CdIn$_{2}$O$_{4}$ in I4$_{1}$/amd, no. 141, W on the Cd site, 1 in 4
functional: HSE06
remark: doubtful: the moment doesn't fit the electron count, so bands are partly filled on this k-mesh
calculated maximum gap around the Fermi energy: 1.977 eV
calculated highest occupied to lowest unoccupied eigenvalue gap: 0.000 eV
total spin magnetic moment of the cell: 2.25 Bohr magnetons
maximum spin magnetic moment on a single atom: 1.563 Bohr magnetons

Ga$_{6}$PAs$_{3}$Sb$_{2}$ in C222, no. 21, neutral antisite As on the Ga sublattice (next to 2 As and 2 Sb), 24-atom cell
functional: HSE06
calculated maximum gap around the Fermi energy: 0.363 eV
calculated highest occupied to lowest unoccupied eigenvalue gap: 0.363 eV